Calculated properties

formula & space group & case & method & remark & average electron effective mass [m_0] \\
\hline
Cd2InSbO6 & R3, No. 146 & +0.75% [0001] uniaxial strain & hybrid DFT (HSE06) & - & 0.21 \\
K2LiScBr6 & P4/mcc, No. 124 & - & DFT-LDA & doubtful & 2.04 \\
red lead & P42/mbc, No. 135 & (100) biaxial strain, ε = +2% & DFT (r2SCAN) & - & 0.40 \\
tetragonal barium tungstate & - & +6.75% shear deformation between [001] and [110] & DFT (r2SCAN) & doubtful & 1.74 \\
Pb3CdS4 & Pmm2 & - & DFT (r2SCAN) & doubtful & 0.20 \\
MgCd5S6 & C222 & - & hybrid DFT (HSE06) & - & 0.19 \\
orthorhombic vanadium pentoxide & Pmmn, No. 59 & +1.5% shear deformation between [001] and [010] & DFT (PBEsol) & - & 2.68 \\
tetragonal CHN & I4mm & at 1 GPa & PBEsol+D3 & doubtful & 1.20 \\
AgCNS & C2/c, No. 15 & -1.5% biaxial strain in (100), no Poisson relaxation & DFT (r2SCAN) & - & 0.60 \\
NaAu3ZrSe2S2 & Cmm2, No. 35 & - & DFT (r2SCAN) & - & 0.12 \\
KLaSn2O6 & P4/mmm & +2.4% uniaxial strain along [100], other dimensions held & vdW-DF-cx & - & 0.15 \\
bismuth dioxide & C2/c, No. 15 & +3% biaxial strain in (100), no Poisson relaxation & DFT (r2SCAN) & - & 0.85 \\
Be3HgTe4 & P-43m & - & DFT (r2SCAN) & - & 0.16 \\
C8H7NO2 & P21, No. 4 & - & HISS & - & 3.47 \\
Ca4Sn2S3O5 & Pm, No. 6 & (001) biaxial strain, ε = +0.5% & DFT (PBEsol) & - & 0.31 \\
Zn3InAlTe6 & R3, No. 146 & - & DFT (r2SCAN) & - & 0.22 \\
o-hafnium oxide & Pca21, No. 29 & uniaxial [001] strain of -2.25%, laterally clamped & hybrid DFT (HSE06) & - & 1.59 \\
C2H12Ga2N2 & P21/c, No. 14 & P = 2 GPa & r²SCAN+D3(BJ) & doubtful & 1.44 \\
cubic aluminum nitride & F-43m, No. 216 & - & hybrid DFT (HSE06) & - & 0.36 \\
CH4N2O & Pnma, No. 62 & - & PBEsol+D3(BJ) & doubtful & 1.35 \\
Sr3Bi2O4Te2 & R-3m, No. 166 & - & HSE06+D3(BJ) & - & 0.47 \\
ScY6GaN8 & P3m1, No. 156 & - & mBEEF & - & 0.61 \\
sodium bismuth titanate & R3, No. 146 & (0001) biaxial strain, ε = -1.2% & mBJ & - & 1.61 \\
Al7P5Sb2 & R3m & - & r²SCAN+D3(BJ) & - & 0.34 \\